crystal	space group	functional	result
TaVMoFe	F-43m	DFT (r2SCAN)	interband ε2 (0.5 eV) 60; interband ε2 (0.75 eV) 57; interband ε2 (1 eV) 57; interband ε2 (1.25 eV) 46; interband ε2 (1.5 eV) 34; interband ε2 (2 eV) 29
Ag₅Au	P-62m	DFT (r2SCAN)	interband ε2 (3 eV) 2.3; interband ε2 (5 eV) 4.0
ordered YSe₀.₅S₀.₅	R3m	DFT (r2SCAN)	interband ε2 (0.5 eV) 32; interband ε2 (0.75 eV) 46; interband ε2 (1 eV) 37; interband ε2 (1.25 eV) 24; interband ε2 (1.5 eV) 19; interband ε2 (2 eV) 11
PdAg4Au2	Cmmm	DFT (r2SCAN)	interband ε2 (3 eV) 7.3; interband ε2 (5 eV) 4.5
Ni3RuAl4	P4/mmm	DFT (r2SCAN)	interband ε2 (3 eV) 6.3; interband ε2 (5 eV) 8.4
Ti4CoPd3	P4/mmm	DFT (r2SCAN)	interband ε2 (3 eV) 16; interband ε2 (5 eV) 11
Sc2Cu3	Fdd2	DFT (r2SCAN)	interband ε2 (0.5 eV) 131; interband ε2 (0.75 eV) 73; interband ε2 (1 eV) 46; interband ε2 (1.25 eV) 34; interband ε2 (1.5 eV) 23; interband ε2 (2 eV) 11
RuZn5	Immm	DFT (r2SCAN)	interband ε2 (0.5 eV) 19; interband ε2 (0.75 eV) 18; interband ε2 (1 eV) 15; interband ε2 (1.25 eV) 15; interband ε2 (1.5 eV) 22; interband ε2 (2 eV) 13
Y4AsS2	C2/m	DFT (r2SCAN)	interband ε2 (0.5 eV) 36; interband ε2 (0.75 eV) 26; interband ε2 (1 eV) 23; interband ε2 (1.25 eV) 17; interband ε2 (1.5 eV) 12; interband ε2 (2 eV) 9.3
LaPtSb	P6₃/mmc	r2SCAN+rVV10	interband ε2 (0.5 eV) 20; interband ε2 (0.75 eV) 5.8; interband ε2 (1 eV) 33; interband ε2 (1.25 eV) 27; interband ε2 (1.5 eV) 16; interband ε2 (2 eV) 17
ScMg₃Pd₄	P4/mmm	DFT (r2SCAN)	interband ε2 (3 eV) 9.7; interband ε2 (5 eV) 5.1
Ti₆Ga₂C	P4/mmm	DFT (r2SCAN)	interband ε2 (3 eV) 16; interband ε2 (5 eV) 9.8
YSc₂CBi	P4/mmm	DFT (r2SCAN)	interband ε2 (0.5 eV) 14; interband ε2 (0.75 eV) 15; interband ε2 (1 eV) 26; interband ε2 (1.25 eV) 20; interband ε2 (1.5 eV) 13; interband ε2 (2 eV) 8.3
Mg₂IrAu	P4/mmm	DFT (r2SCAN)	interband ε2 (3 eV) 13; interband ε2 (5 eV) 4.3
La₂Pt₄Ga₅	Fmmm	DFT (r2SCAN)	interband ε2 (3 eV) 13; interband ε2 (5 eV) 8.9
Sc₂PtGa₂	P4/mbm	DFT (r2SCAN)	interband ε2 (0.5 eV) 32; interband ε2 (0.75 eV) 33; interband ε2 (1 eV) 36; interband ε2 (1.25 eV) 18; interband ε2 (1.5 eV) 14; interband ε2 (2 eV) 16
CaRh2Bi2	P21/m	DFT (r2SCAN)	interband ε2 (3 eV) 8.3; interband ε2 (5 eV) 7.8
Sr2Pt4Ga3Sb	P-4m2	DFT (r2SCAN)	interband ε2 (3 eV) 7.1; interband ε2 (5 eV) 5.2
Ca₂PdAs₂	C2/m	DFT (r2SCAN)	interband ε2 (3 eV) 12; interband ε2 (5 eV) 7.6
Hf₆N	P-31c	DFT (r2SCAN)	interband ε2 (3 eV) 16; interband ε2 (5 eV) 6.0
La₃RhGa₃Sn₂	P-62m	DFT (r2SCAN)	interband ε2 (3 eV) 18; interband ε2 (5 eV) 7.5
La5PtZn2	Pbam	DFT (r2SCAN)	interband ε2 (0.5 eV) 78; interband ε2 (0.75 eV) 64; interband ε2 (1 eV) 49; interband ε2 (1.25 eV) 36; interband ε2 (1.5 eV) 31; interband ε2 (2 eV) 21
Ba₂LaAg₃O₆	P4/mmm	DFT (r2SCAN)	interband ε2 (3 eV) 0.99; interband ε2 (5 eV) 2.3
TbMg₃	Fm-3m	DFT (r2SCAN)	interband ε2 (3 eV) 15; interband ε2 (5 eV) 4.1
Ba2Pd3PtSb4	P-4m2	DFT (r2SCAN)	interband ε2 (3 eV) 8.2; interband ε2 (5 eV) 7.7
Ag₂Au₅Zn	I4/mmm	DFT (r2SCAN)	interband ε2 (0.5 eV) 84; interband ε2 (0.75 eV) 47; interband ε2 (1 eV) 20; interband ε2 (1.25 eV) 13; interband ε2 (1.5 eV) 8.0; interband ε2 (2 eV) 3.3
Sc₆Ni₅Rh	Cmmm	DFT (r2SCAN)	interband ε2 (3 eV) 10; interband ε2 (5 eV) 11
Ba₂RhAg₂	C2/m	DFT (r2SCAN)	interband ε2 (3 eV) 10; interband ε2 (5 eV) 3.5
Pd₃CuAl₄	R3	DFT (r2SCAN)	interband ε2 (3 eV) 17; interband ε2 (5 eV) 6.4
PdPt₉Al₂	P4/mmm	DFT (r2SCAN)	interband ε2 (3 eV) 12; interband ε2 (5 eV) 5.4
Y₆GaSe₃S₂	C2/m	DFT (r2SCAN)	interband ε2 (3 eV) 5.4; interband ε2 (5 eV) 5.7
La₃Ag₁₁	Immm	DFT (r2SCAN)	interband ε2 (3 eV) 6.4; interband ε2 (5 eV) 6.6